Simulation summary

HSEsol run on YbVO4 (I41/amd), Ti substituting for Yb, 1 in 6 finished: highest spin moment of any atom = 0.988 μ_B
DFT-LDA run on MgZrN2 (I41/amd), (110) surface, 7.9 Å film finished: electron affinity χ = 3.4 eV